Calculated properties

[r2SCAN meta-GGA] AgMn2SbTe4 in I-42m (remark: not the ground state): ΔEf = -0.26 eV/atom
[r2SCAN+D3(BJ)] HfZr2TaSe8 in P2/m, #10, uniaxial strain ε = +2.4% along [100]: V/N = 24.8 Å^3/atom
[SG4] ScInPo2 in P-3m1: second-order elastic constant C13 = 30.17 GPa, second-order elastic constant C33 = 64.95 GPa, second-order elastic constant C44 = 24.81 GPa, Poisson's ratio νH in the Hill approximation = 0.298, speed of sound (longitudinal, polycrystalline) = 2.769 km/s, S-wave velocity of the polycrystalline material = 1.486 km/s
[r2SCAN meta-GGA] InFeB2O6 in R-3, #148, FM configuration: magnetic moment = 0.50 μ_B/atom